Computed values

Crystal & Symmetry & Case & observed & Theory & Remark & Result \\
\hline
SrZnF$_4$ & No. 36 & - & - & AM05 & - & calculated smallest direct gap 5.012 eV \\
Ge4SeTe3 & C2/m & - & - & PBEsol & - & calculated band gap 0.21 eV \\
CeRu4P12 & Im-3 & - & band gap 0.08 eV (filled skutterudite, NMR) & HSE06 & - & calculated band gap 0.98 eV \\
TlBPAs & No. 160 & - & - & r2SCAN & - & density of states at the Fermi level 0.083 states/eV per atom \\
tin monocarbide (SnC) & No. 186 & at 4 GPa & - & PBEsol & - & change in volume -2.726 % \\
VCoNiSi$_3$ & No. 160 & +1.2% uniaxial strain along [0001] & - & PET-OMat-S (machine-learned potential) & - & volume 13.3 Å³ per atom \\
WCr$_2$Si$_6$ & No. 21 & +2% biaxial strain in the (001) plane & - & LDA & doubtful: the gap is so narrow that the bands may be crossed or inverted & calculated smallest direct gap 0.269 eV \\
AgAuGa$_2$O$_4$ & No. 187 & - & - & MACE-MPA-0 (machine-learned potential) & - & volume 12.6 Å³ per atom \\
AlGaO$_3$ & No. 161 & +1.2% biaxial strain in the (0001) plane & - & r2SCAN & - & lowest optical phonon at the zone centre (negative if imaginary) 190.9 cm⁻¹; mean electronic relative permittivity 3.563; long-wavelength refractive index (mean over directions) 1.888; birefringence (extraordinary less ordinary index) -0.038 \\
InBNSb & R3m & - & - & PET-OMat-S (machine-learned potential) & - & shear modulus (Hill average) 43.34 GPa; Young's modulus (Hill average) 110.7 GPa; elastic constant C11 158.0 GPa; elastic constant C12 52.37 GPa; elastic constant C13 35.88 GPa; elastic constant C33 182.3 GPa \\
VTaNbC$_3$ & No. 164 & P-3m1 order with 0% unlike pairs & - & rSCAN & doubtful: it includes the strain energy of another functional's geometry & formation energy -0.64 eV per atom \\
InGaPAs & No. 6 & -3% biaxial strain in the (100) plane & - & r2SCAN & - & volume 23.1 Å³ per atom \\
PbSi$_4$C$_3$Ge$_2$ & No. 160 & at 4 GPa & - & r2SCAN & - & density of states within about 0.2 eV of the Fermi level 0.147 states/eV per atom \\
In3Ga5Se8 & - & sheet, +1% biaxial strain in its plane & - & PBE & - & electron affinity 4.44 eV \\
BaInAs & P63/mmc & - & - & PBEsol & - & density of states within about 0.2 eV of the Fermi level 0.524 states/eV per atom \\
InAl$_5$P$_2$As$_4$ & No. 25 & +2.4% biaxial strain in the (010) plane & - & GFN1-xTB (tight binding) & - & energy relative to the unstrained cell 8.906 meV/atom; mean in-plane stress, positive in tension 2.632 GPa \\
Fe$_2$CoPt & No. 47 & - & - & SevenNet-0 (machine-learned potential) & - & lowest optical phonon at the zone centre (negative if imaginary) 98.00 cm⁻¹ \\
In$_2$GaAlO$_6$ & No. 187 & +1.6% uniaxial strain along [0001] & - & LDA & doubtful & hole mass (harmonic mean over directions) 1.937 m_e \\
Rb2YAuCl6 & Fm-3m & - & - & PBE & - & lattice constant a 10.76 Å; density 3.575 g/cm³; mean distance to the nearest neighbour 2.877 Å \\
ordered Hf$_{0.25}$Zr$_{0.75}$O$_2$ & No. 139 & - & - & PBEsol & doubtful: it includes the strain energy of another functional's geometry & formation energy -3.55 eV per atom \\
ScNi$_2$ & No. 227 & - & - & PBEsol & - & density of states within about 0.2 eV of the Fermi level 0.725 states/eV per atom; shear modulus (Hill average) 71.40 GPa; Young's modulus (Hill average) 186.4 GPa; elastic constant C11 229.0 GPa; elastic constant C12 124.6 GPa; elastic constant C44 88.09 GPa \\
Ba$_3$B$_2$As$_4$ & No. 19 & at 4 GPa & - & r2SCAN & - & hole mass (harmonic mean over directions) 1.804 m_e \\
Sc5In2N7 & C2/m & - & - & PET-OMat-S (machine-learned potential) & - & formation energy -1.31 eV per atom \\
GeSi$_2$ & No. 119 & -2% uniaxial strain along [001] & - & PBEsol & - & energy relative to the unstrained cell 2.856 meV/atom; uniaxial stress, positive in tension -2.121 GPa \\